Calculated properties

The (010) surface plane of ordered PbS<sub>0.5</sub>Te<sub>0.5</sub> (space group C2/m) (17.6 Å thick) was studied in HSE06@PBE, where its CBM depth below vacuum equals 3.7 eV.
A neutral Se vacancy (VSe) (site 1 of 4) in a sheet of BiSb<sub>3</sub>Se<sub>4</sub>Te<sub>2</sub> (20-atom simulation cell) was studied in rev-vdW-DF2, where its CBM depth below vacuum equals 4.7 eV.
Within DFT (PBE), the (10-10) surface of CsTlI2 (space group P-3m1) (4.5 Å film) is found to have a CBM depth below vacuum of 2.6 eV.
An atomically thin sheet of ScSbSeTe<sub>2</sub> (space group R3m) (layer number N = 1) was studied in PBE+D3(BJ) (remark: doubtful), where its CBM depth below vacuum equals 4.8 eV.
The (001) surface plane of rutile germanium oxide (7.3 Å thick) was studied in DFT (PBE), where its CBM depth below vacuum equals 6.6 eV.
Within DFT (PBE), the (100) surface plane of AgLiF<sub>2</sub> (space group Pmn2<sub>1</sub>) (4.7 Å thick) is found to have a CBM depth below vacuum of 4.2 eV.
The (100) surface plane of ordered Hf<sub>0.5</sub>Zr<sub>0.5</sub>O<sub>2</sub> (space group Cmmm) (6.8 Å thick) was studied in AM05, where its CBM depth below vacuum equals 3.2 eV.
Within PBE0@PBE, the (11-20) surface plane of ordered CsCl<sub>0.5</sub>I<sub>0.5</sub> (space group R-3m) (10.0 Å thick) is found to have a CBM depth below vacuum of 0.8 eV.